Calculated properties

r²SCAN run on MoCr7 in I4/mmm, -1% (001) biaxial strain finished: volume = 11.7 Å³/atom